Y$_4$SeS$_7$ (P1, no. 1); r2SCAN+D3(BJ)-ATM; orientationally averaged effective hole mass (harmonic average) 0.851 m0; maximum phonon frequency at Γ (simulation cell) 514.0 cm^-1; alloy formation enthalpy from the C2/m parent compounds YS$_2$ and YSe$_2$ 11.87 meV/atom
Ti$_4$Si$_3$Ge (P2/m, no. 10), point defect Ti$_\text{Si}^{0}$ (site 3 of 3), cell size N$_{atoms}$ = 32; HISS; density of states within about 0.4 eV of the Fermi energy 0.376 states/eV per atom
CrIr$_5$ (P4/mmm, no. 123), (110) surface, d$_{slab}$ = 7.6 Å; PBEsol; net magnetic moment μ 0.09 Bohr magnetons per atom
Cs5AuAs2 (R-3m), (11-20) surface, 15.3 Å film; HSE12; electron affinity (EA) 1.42 eV
PoHgSe$_2$ (C2/m, no. 12), sheet, 2-layer stack; LDA; computed band gap 0.60 eV
infinite-layer SrCuO2 (P4/mmm); v2-sregTM; density of states within about 0.4 eV of the Fermi energy 0.181 states/eV per atom
copper germanium sulphide (Imm2, no. 44), point defect Pb$_\text{Cu}$, 1 out of 10; r²SCAN; lattice parameter a 3.923 Å; cell parameter along the b axis 11.21 Å; unit-cell parameter c 5.247 Å; mean dopant-site bond length (CN = 4) 2.802 Å; volume change per atom 5.054 %
CoPd (P$\bar{6}$m2, no. 187), point defect Al$_\text{Co}$ (next to 9 Co and 3 Pd), 6.25% Al doping; r²SCAN; density of states within about 0.4 eV of the Fermi energy 0.817 states/eV per atom; electron spin polarization in an energy window around E$_F$ -60.83 %; total magnetic moment per cell 34.41 μ_B; maximum site-projected spin moment 2.239 μ_B
Fe$_4$CoAl$_5$ (P4/mmm, no. 123); PBEsol+DMFT; largest lasting magnetic moment of any d shell in the paramagnetic regime 0.621 μ_B; largest instantaneous d-electron local moment 1.741 μ_B
Nb12MoW3 (I4/mmm); SOGGA; cell volume per atom 16.8 A^3/atom
CdHgC$_4$N$_4$S$_4$ (P1, no. 1), point defect V$_\text{N}^{0}$, cell size N$_{atoms}$ = 28; r²SCAN; total magnetic moment per cell 1 μ_B; maximum site-projected spin moment 0.279 μ_B
zircon-type hafnium(IV) silicate, vanadium substitutional on Hf, 25% V doping; PBEsol+SOC; computed electronic gap between occupied and empty levels 0.479 eV